DFT results

revPBE gives the aluminum fluoride AlF₃ (Pm-3m, No. 221) (-1% biaxial strain in the (001) plane) a theoretical E_gap of 7.91 eV. In experiments on unstrained AlF3 (R-3c), the band gap is 11.0 eV (approximate value).

PBE+D3(BJ) predicts that AlS (P63mc) has a hole effective mass (harmonic mean over directions) of 0.618 m_0.

MACE-MPA-0 (machine-learned potential) gives the hafnium titanium silicide HfTiSi₂ (Pmmm, No. 47) a volume of 16.0 Å³/atom.

DFT (PBEsol) gives ZrSiO4 (Cmmm) a theoretical E_gap of 1.36 eV. Experimentally, ZrSiO4 (amorphous) has a band gap of 6.0 eV.

DFT (PBEsol) gives a sheet of PtAsF (+3% uniaxial strain in its plane, at right angles to a shortest lattice vector) a theoretical E_gap of 1.80 eV.

DFT (LDA) gives wurtzite ZnSe (P63mc) a softest optical mode frequency at q = 0 (negative if unstable) of 47.39 cm-1.

DFT (PBEsol) gives GeSi4C (P3m1) an E_form of 0.30 eV per atom.

PET-OMat-S (machine-learned potential) predicts that zinc blende SnC has a volume of 16.4 Å³/atom.